Simulation summary

Mg2ZnN2 (space group I4/mmm), (100) surface, 6.3 Å film by GAM → WF 3.03 eV
CsLiCu2Br4 (space group I222), neutral V_Cu, 32-site supercell by PBEsol (remark: doubtful) → total spin moment per cell 0.932 μB
CaMg2S3 (space group Immm), (010) face, t_film = 5.4 Å by r2SCAN → surface energy 0.41 J m⁻²
Na2Ta2SeS3 (space group P3m1) by PET-OMAD-S (machine-learned potential) (remark: without LO-TO splitting) → highest-frequency Γ mode without LO–TO splitting 365 cm⁻¹
Cd5ZnS2Se4 (space group P31m), neutral S_Cd (next to 1 S and 3 Se), 36-site supercell by PBEsol → total spin moment per cell 1.998 μB, highest spin moment of any atom 0.539 μB
Sc4In2O (space group I4/mmm) by HSE06 → DOS within ~0.2 eV of EF 0.217 states/eV per atom
Zr4FeCo (space group I422) by BEEF-vdW → DOS within ~0.4 eV of EF 1.087 states/eV per atom
Na2LaSbS4 (space group P2/m) by PBEsol → incompressibility 43 GPa
In2GaP3 (space group P21), Al substituting for Ga, 1 in 4 by PBEsol → substitution energy E_sub -0.40 eV
NbMo3Se6Te2 (space group P1), Br_Te (next to 1 Mo and 2 Nb), 1 out of 4 by r2SCAN+D3(BJ) (remark: doubtful: the average over energy may be far from the value at the Fermi level itself, and can even change the other way) → DOS within ~0.4 eV of EF 0.194 states/eV per atom
UFe2B6 (space group Immm), neutral B_i, 27 atoms per supercell, pure elements as reference by LDA (remark: doubtful: it includes the strain energy of another functional's geometry) → energy of formation 3.34 eV
Hf2Zn (space group I4/mmm), Zr_Hf, 1 out of 18 by PBEsol → DOS within ~0.4 eV of EF 0.752 states/eV per atom
RuNi5 (space group Pmmn) by PBEsol → incompressibility 235 GPa
IGZO (space group Cm) by r2SCAN → cell volume per atom 11.7 Å³ per atom
Sr3CaF8 (space group I4/mmm), Na substituting for Ca, 1 in 4 by N12 (remark: doubtful: it includes the strain energy of another functional's geometry) → substitution energy E_sub 7.04 eV
CdI2-type zirconium ditelluride, Mg_Zr, 1 out of 9 by rVV10 → substitution energy E_sub 1.61 eV
RhCu5 (space group P4/mmm), (110) surface, 11.0 Å film by PBEsol → DOS within ~0.2 eV of EF 0.782 states/eV per atom
ScCu5Ga6Si (space group P1), long dopant–dopant distance by PBEsol → DOS within ~0.4 eV of EF 0.271 states/eV per atom
Ti4C2GeSn (space group P-6m2) by optB86b-vdW → DOS within ~0.4 eV of EF 0.457 states/eV per atom
silver gallium oxide (space group Pna21), (100) face, t_film = 8.2 Å by r2SCAN → conduction band minimum below the vacuum level 5.05 eV
IrCo2Al4 (space group R-3m) by PBEsol → DOS within ~0.2 eV of EF 0.594 states/eV per atom
Zr2Ti2N3 (space group C2/m), (110) face, t_film = 9.0 Å by HSE12 (remark: doubtful: it includes the strain energy of another functional's geometry) → surface energy 2.55 J m⁻²
InAsS3, neutral As_S (next to 2 As and 1 In) in a sheet, 20-site supercell by r2SCAN → distance between the outermost atomic planes 6.556 Å, avg. 1NN radial relaxation around the defect (+ outward, − inward) -0.065 Å, maximum displacement of a host atom from its unrelaxed position 0.102 Å
Ba4Na4Se3SF4 (space group I4mm) by PET-MAD-S 1.6 (machine-learned potential) → polycrystalline transverse sound velocity 2.263 km s⁻¹, elastic Debye temperature θD 260.0 K